Computed values

When orthorhombic Y2GeO5 (Pnma) is calculated with r²SCAN, the number of electrons in occupied 4d states per Y atom is 1.1, the mean energy of the filled yttrium 4d states measured from the valence band edge is -2.42 eV, the number of electrons in occupied 4s states per Ge atom is 0.6, the mean energy of the filled germanium 4s states measured from the valence band edge is -7.04 eV, the number of electrons in occupied 4p states per Ge atom is 1.0 and the mean energy of the filled germanium 4p states measured from the valence band edge is -4.09 eV.